Na3Ba3AsSb2, film with its surfaces parallel to the (10-10) planes, about 7 Å thick, orientation given in the ordered crystal's axes, with strontium in place of the outermost barium by PBEsol+D3 → ionization potential 2.7 eV
BaHAt (space group P4/nmm), (100) surface, 9.4 Å film by mBEEF → electron affinity 1.6 eV
Sn3Pt2S10 (space group C2/m) by LDA → electron effective mass 0.70 m_e
In4Ga4P7As (space group P1), neutral vacant Ga site (site 1 of 4), 32-atom host supercell, chemical potentials taken from the elemental phases by HSE06 (remark: doubtful: it includes the strain energy of another functional's geometry) → formation energy 4.8 eV
AlB2PAs2 (space group Imm2), neutral B-on-As antisite defect, 30-atom host supercell, chemical potentials taken from the elemental phases by r2SCAN → formation energy 2.9 eV
Fe2CoPtB2 (space group Fmm2) by PBEsol → magnetic moment 0.9 μB/atom
RbAgS3(001) surface (space group C2/c), 7.0-Å-thick slab by HSE06 → surface energy 0.1 J/m2
ZrSeTe (space group P21/m), two-dimensional crystal, 1L by HSE06+D3(BJ) → calculated smallest direct gap 0.559 eV
Al2CS (space group P-4m2), Zn dopant on an Al site, 1 out of 16 by r2SCAN (remark: doubtful) → substitution energy 2.6 eV
IrRhZnGa (space group F-43m), (110) surface, 6.3 Å film by SevenNet-l3i5 (machine-learned potential) → surface energy 1.6 J/m2
MgNi3 (space group P63/mmc), (0001) surface, 6.2 Å film by r2SCAN (remark: doubtful) → magnetic moment 0.4 μB/atom
VCuAl (space group P4/nmm), Zr dopant on a vanadium site, 1 out of 8 by r2SCAN → density of states within about 0.4 eV of the Fermi level 0.543 states/eV per atom